R-Nb2O5 (C2/m) (+1.2% uniaxial strain along [001]) was studied in r²SCAN, where its hole mass (harmonic mean over directions) equals 1.940 m_e, its energy relative to the unstrained cell equals 1.059 meV/atom and its uniaxial stress, positive in tension equals 2.243 GPa.
Within r2SCAN-L, rhombohedral barium hexafluoronickelate(IV) (R-3m) ((0001) biaxial strain, ε = +4.5%) is found to have a hole mass (harmonic mean over directions) of 6.034 m_e, an energy relative to the unstrained cell of 13.90 meV/atom and a mean in-plane stress, positive in tension of 3.735 GPa.
Within HSE, delafossite ScCuO2 (R-3m) (remark: doubtful) is found to have a hole mass (harmonic mean over directions) of 3.489 m_e.
monoclinic Sr2AuAsO6 (C2/m) ((010) biaxial strain, ε = -1.5%) was studied in mBJ, where its hole mass (harmonic mean over directions) equals 2.958 m_e.
Within GGA-PBEsol, CsNa2OCl (P4/mbm) (remark: doubtful) is found to have a hole mass (harmonic mean over directions) of 0.981 m_e.
Within GGA-PBEsol, orthorhombic Rb2K2Mg2SnSi (Amm2) (at the lattice parameters of Rb2K2Cd2SnSi) (remark: doubtful: the gap is so narrow that the bands may be inverted) is found to have a hole mass (harmonic mean over directions) of 1.128 m_e.
Within HSE06+D3(BJ), triclinic C16H4Cl4N4 (P-1) ((010) biaxial strain, ε = +1%) (remark: doubtful) is found to have a hole mass (harmonic mean over directions) of 1.167 m_e.
Within LDA, C13H6F4O4Se (P212121) is found to have a hole mass (harmonic mean over directions) of 5.138 m_e.
monoclinic Be2ZnCd2SSe4 (Cc) (P1 configuration, 58% heteroatomic pairs) was studied in GGA-PBEsol, where its hole mass (harmonic mean over directions) equals 0.690 m_e, its highest zone-centre vibration of the computed cell equals 515.6 cm⁻¹ and its energy relative to the Cm order with 42% unlike pairs equals -0.781 meV/atom.
tetragonal carbon diselenide (P42/mnm) (shear strain of +1.5% between the [110] and [001] directions) was studied in LAK (remark: doubtful), where its hole mass (harmonic mean over directions) equals 0.935 m_e.
Within SG4, cubic RbVN2 (rubidium vanadium nitride) (Fd-3m) (remark: doubtful) is found to have a hole mass (harmonic mean over directions) of 0.259 m_e.
Within r²SCAN, rhombohedral Pb4GeS4Se (R3m) is found to have a hole mass (harmonic mean over directions) of 0.159 m_e.
Within r2SCAN+rVV10, Ge3S5Se (R3) is found to have a hole mass (harmonic mean over directions) of 0.480 m_e.
Within GAM, orthorhombic Ga2BN3 (Imm2) (under an applied pressure of 2.5 GPa) is found to have a hole mass (harmonic mean over directions) of 0.479 m_e.
β-gallium(III) selenide (Cc) (uniaxially strained by +1% along [001]) was studied in r²SCAN, where its hole mass (harmonic mean over directions) equals 0.412 m_e, its energy relative to the unstrained cell equals 0.509 meV/atom and its uniaxial stress, positive in tension equals 0.726 GPa.
Within r²SCAN, rhombohedral Na2CdMnCl6 (sodium cadmium manganese chloride) (R3) (remark: doubtful) is found to have a hole mass (harmonic mean over directions) of 1.434 m_e.